Computed values

SiCH3 adsorbed on Al/Cu-terminated η2-CuAl(001) (axes b < c < a)
functional: rev-vdW-DF2
minimum adsorbate–surface Si–Al distance: 2.53 angstrom
minimum adsorbate–surface Si–Cu distance: 2.59 angstrom
C-H bond length of the adsorbed species: 1.10 angstrom
C-Si bond length of the adsorbed species: 1.91 angstrom